Simulation summary

VSnO4 [I4_1md, #109] by PET-OMat-S (machine-learned potential) => cell volume per atom 11 Å³/atom
Mg3Y3PtPd2 [P-62m, #189] by GGA-PBEsol => bulk elastic modulus 82 GPa
LaSnSe [I4/mmm, #139], (100)-oriented surface, 8.4 Å thick film by mBEEF => WF 4.5 eV
PaCl4 [I41/amd], (110) surface, 8.8 Å film by mTASK => E_vac − E_VBM 5.6 eV
BaMnRhP2 [I-4m2], Co substituting for Mn, 1 in 5 by r²SCAN => average DOS within approximately ±0.4 eV of the Fermi level 0.457 states/eV per atom
V7Cr [I4/mmm, #139], Nb_Cr, 1 out of 4 by HSE12 (remark: doubtful: the cell isn't fully relaxed) => average DOS within approximately ±0.4 eV of the Fermi level 0.929 states/eV per atom
GeTaO3 [C2, #5] by MACE-MPA-0 (machine-learned potential) => max. Γ phonon freq. (computed cell) 717.4 1/cm
MgAl2Se2S2 [C2] by GGA-PBEsol => isotropic aggregate VP 4.657 km s⁻¹, shear sound speed (polycrystalline) 2.492 km s⁻¹, θD from elastic constants 291.1 K
Co3Cu2Al2 [R3m, #160] by r²SCAN => average DOS within approximately ±0.2 eV of the Fermi level 0.533 states/eV per atom, spin polarisation near the Fermi level -41.35 %, maximum local spin moment 1.962 Bohr magnetons
ZrTiS4, Hf_Zr in a sheet, 1 out of 6 by HSE12s => theoretical largest energy gap near the Fermi level 1.382 eV, theoretical E_LUMO − E_HOMO 1.382 eV
Ir4InSe8 [I-4m2, #119], In_i⁰, vs. pure elements, 26 atoms/cell by HSE (remark: doubtful: it includes the strain energy of another functional's geometry) => energy of formation -1.3 eV
BaCaRh2Ge2 [P4mm, #99], As_Ge (site 2 of 2), 1 out of 8 by AM05 (remark: doubtful: it includes the strain energy of another functional's geometry) => energy of substitution -0.4 eV
Al2CS [I-42d, #122], (110)-oriented surface, 7.1 Å thick film by HSE => surface energy σ 1.6 J/m^2
Ti3Ag [P4/nmm, #129] by r²SCAN => a-axis length 2.896 Å, cell length c 16.43 Å, mass density 6.062 g cm⁻³, mean distance to the closest neighbouring atom 2.868 Å, minimum atomic pair distance r_min 2.840 Å
MoPt2Si2Ge [Pmc2_1, #26] by HSE => average DOS within approximately ±0.4 eV of the Fermi level 0.175 states/eV per atom
UBi2O6 [P-3m1, #164], (10-10)-oriented surface, 10.0 Å thick film by HISS => E_vac − E_VBM 7.3 eV
orthorhombic TiNiSi [Pnma], neutral Si-on-Ni antisite, 24-atom cell by GGA-PBEsol => average DOS within approximately ±0.4 eV of the Fermi level 0.576 states/eV per atom
Na2TlAs [P2_1/m, #11], Na_Tl⁰, vs. pure elements, 32 atoms/cell by MS0 (remark: doubtful: it includes the strain energy of another functional's geometry) => energy of formation -0.2 eV
MoPtPdNi [P4mm], (110) surface, 7.7 Å film by GGA-PBEsol => surface energy σ 2.5 J/m^2
Cs3La3TeS5 [Cm, #8] by N12-SX => theoretical VBM–CBM gap 3.1 eV
YTi2Al4 [I4/mmm, #139], (100)-oriented surface, 3.4 Å thick film by rMS-RPBEl => average DOS within approximately ±0.2 eV of the Fermi level 1.290 states/eV per atom
HfVO4, (001) film, about 10 Å thick ({110} on the underlying tetragonal axes), with Se for the outermost O by mBEEF (remark: doubtful: the k-mesh, or the interpolation on it, may be too coarse) => net spin moment 0.2 μB per atom
SrSn4 [Cmcm, #63] by r²SCAN+SOC (remark: doubtful: it includes the strain energy of another functional's geometry) => formation enthalpy -0.3 eV per atom
SnSi7 [Pmm2, #25], Al_Si (site 4 of 7), 1 out of 28 by r²SCAN => a-axis length 3.916 Å, cell length b 13.08 Å, cell length c 6.820 Å, mean distance between the dopant and its 4 nearest neighbours 2.440 Å, per-atom volume change ΔV/V0 0.622 %